When La$_4$Sn$_3$GeO$_{14}$ [R$\bar{3}$m] is calculated with r²SCAN, the net magnetization is 0.00 μB/atom.

When Na$_2$N [I4/mmm] is calculated with rev-vdW-DF2, the average volume per atom is 23.2 Å³/atom.

When Lu$_2$BC$_2$ [I4/mmm] is calculated with GGA-PBEsol, the calculated density is 9.93 g/cm³ and the electronic DOS g(E$_F$) is 0.37 per eV per atom.

We ran r²SCAN+rVV10 on K$_2$HgZn$_2$SnTe$_6$ [C2/c] and found that its bulk modulus B is 24 GPa.